First-principles data

At the r2SCAN0 level, Ca<sub>7</sub>SnTe<sub>8</sub>F<sub>48</sub> [R3m, No. 160] shows a heat of formation of -2.83 eV atom⁻¹.
According to DFT-r2SCAN, VBO<sub>4</sub> [P2<sub>1</sub>/c, No. 14] has a heat of formation of -2.49 eV atom⁻¹.
According to DFT-r2SCAN, Cu<sub>2</sub>CdGeO<sub>4</sub> [I-42m, No. 121] has a heat of formation of -1.05 eV atom⁻¹.
At the r2SCAN+U level, Mg<sub>9</sub>Ni<sub>6</sub>Ga<sub>4</sub>O<sub>21</sub> [P-1, No. 2] shows a heat of formation of -2.26 eV atom⁻¹.
According to r2SCAN+rVV10, HgBe7Te8 [R3m] has a heat of formation of -0.38 eV atom⁻¹.
At the DFT-r2SCAN level, TiSi<sub>8</sub>N<sub>12</sub> [Pm, No. 6] shows a heat of formation of -1.28 eV atom⁻¹.
At the HSE06+D3 level, BSe [R3m] shows a heat of formation of -0.23 eV atom⁻¹.
At the DFT-r2SCAN level, CuIn<sub>15</sub>O<sub>24</sub> [R-3, No. 148] shows a heat of formation of -1.76 eV atom⁻¹.
According to DFT-r2SCAN, GeAs [C2/m, No. 12] has a heat of formation of -0.06 eV atom⁻¹.
At the DFT-HSE06 level, CsGaPo<sub>2</sub> [I4/mcm, No. 140] shows a heat of formation of -0.66 eV atom⁻¹.
According to DFT-r2SCAN, Sr<sub>2</sub>Ni<sub>3</sub> [R-3m, No. 166] has a heat of formation of -0.05 eV atom⁻¹.
According to r2SCAN+rVV10, NaLiAl<sub>3</sub>SbTe<sub>4</sub> [Imm2, No. 44] has a heat of formation of -0.67 eV atom⁻¹.
According to r2SCANh, Zn7Be15Ga2Te24 [P1] has a heat of formation of -0.48 eV atom⁻¹.
According to DFT-PBEsol, Ta<sub>2</sub>BC [Cmcm, No. 63] has a heat of formation of -0.74 eV atom⁻¹.
At the DFT-r2SCAN level, MoReIr<sub>2</sub> [Pmm2, No. 25] shows a heat of formation of -0.35 eV atom⁻¹.
According to DFT-r2SCAN, Re2FeNi12Ir8B6 [Fm-3m] has a heat of formation of -0.21 eV atom⁻¹.
At the DFT-r2SCAN level, Hf2In2N [R-3m] shows a heat of formation of -0.90 eV atom⁻¹.
According to r2SCAN+rVV10, Li<sub>3</sub>GaF<sub>6</sub> [Ia-3, No. 206] has a heat of formation of -3.11 eV atom⁻¹.
According to DFT-r2SCAN, Fe3Te4 [Fd-3m] has a heat of formation of -0.03 eV atom⁻¹.
At the DFT-r2SCAN level, CsKLa<sub>2</sub>Th<sub>2</sub>Ti<sub>2</sub>O<sub>12</sub> [Pmma, No. 51] shows a heat of formation of -3.49 eV atom⁻¹.
At the DFT-r2SCAN level, PaBeAl<sub>3</sub>C<sub>4</sub> [Cm, No. 8] shows a heat of formation of -0.21 eV atom⁻¹.
Measurements on InN (P63mc) find a formation enthalpy of -21 kJ/mol (wurtzite, 298 K). According to DFT-HSE06, wurtzite InN [P63mc] has a heat of formation of 0.07 eV atom⁻¹.
At the DFT-r2SCAN level, Nb2In2C [P63/mmc] shows a heat of formation of -0.42 eV atom⁻¹.
According to DFT-r2SCAN, Cu3Mg8SbO12 [P-31m] has a heat of formation of -2.30 eV atom⁻¹.